Calculated properties

When RbKMg2Sb2 [P4mm] is calculated with HSE06, the calculated smallest direct band-gap energy Eg,dir is 1.80 eV, the calculated energy gap including spin-orbit interaction is 1.54 eV and the calculated direct gap Eg,dir with spin-orbit coupling included is 1.59 eV.
When Au3Zn2Al [Cmmm] is calculated with r²SCAN, the density of states at the Fermi level with spin-orbit coupling is 0.21 per eV per atom.
When the 99Ru Mössbauer effect in IrKO6Ru [P312] is calculated with r²SCAN, the isomer shift at Ru nuclei with respect to a metallic Ru absorber is 0.08 mm/s, the quadrupolar coupling constant at the Ru nucleus is 0.52 mm/s, the Ru-site Vzz is 6.68 ×10²¹ V/m² and the quadrupole asymmetry parameter for ruthenium is 0.00.
When Zr3SnB [Cmcm] is calculated with r²SCAN, the mean atomic volume is 20 Å^3/atom.
We ran r²SCAN on CoGaV [P63/mmc] and found that its interband ε2 at 3 eV is 13 and its interband ε2 at 5 eV is 8.2.
We ran r²SCAN+U+rVV10 on F6Ga2Ti [C2/m] and found that its VB1–VB2 splitting is 1.06 eV.
When Bi2Pd3 [Ibam] is calculated with r²SCAN, the intraband plasma frequency is 4.19 eV, the RMS Fermi velocity is 6.12 ×10⁵ m/s, the product of resistivity and mean free path is 19.3 ×10⁻¹⁶ Ω m², the lowest free-carrier plasma energy is 3.80 eV, the largest intraband plasma frequency is 4.76 eV and the product of resistivity and electron mean free path along the most favourable axis is 16.4 ×10⁻¹⁶ Ω m².
We ran r²SCAN on FeNiTi2 [P4/mmm] and found that its interband ε2 at 0.5 eV is 32, its interband ε2 at 0.75 eV is 24, its interband ε2 at 1 eV is 24, its interband ε2 at 1.25 eV is 25, its interband ε2 at 1.5 eV is 21 and its interband ε2 at 2 eV is 19.
When AgCuF6Rb2 [Fm-3m] is calculated with HSE06, the calculated smallest direct band-gap energy Eg,dir is 1.51 eV.
We ran r²SCAN on Mn3Se6Si2 [P-31c] and found that its CBM effective mass is 1.00 m0.
When B2FeNiO6 [R-3] is calculated with r²SCAN+U, the stiffness coefficient c11 is 340 GPa, the stiffness coefficient c12 is 147 GPa, the stiffness coefficient c13 is 87.4 GPa, the stiffness coefficient c33 is 219 GPa, the stiffness coefficient c44 is 70.4 GPa and the stiffness coefficient c14 is 11.6 GPa.
When BaSe2Zn [Pmc21] is calculated with r²SCAN+rVV10, the VB1–VB2 splitting is 0.01 eV.
When C14H8Cl2N2O4 [P-1] is calculated with r²SCAN+rVV10 shifted to the HSE06 gap, the 589 nm refractive index along an indicatrix axis inclined at 35° to a is 1.79, the n(589 nm) at 22° from the b axis is 2.15 and the refractive index (589 nm, 21° from c) is 2.44.
We ran r²SCAN on Al2IrMn4Ni [P-4m2] and found that its density of states at the Fermi level with spin-orbit coupling is 0.45 per eV per atom and its E_coh (SOC) is 4.31 eV per atom.
When Co4Ge6Sr [I-42m] is calculated with r²SCAN, the enthalpy of formation is -0.2 eV per atom.
When GeMgNSr2 [P4/mmm] is calculated with r²SCAN, the absorption cross section per unit volume of a small sphere in water from 400 to 700 nm is 16 μm²/μm³ and the absorption cross section per unit volume of a small sphere in water from 700 to 1350 nm is 10 μm²/μm³.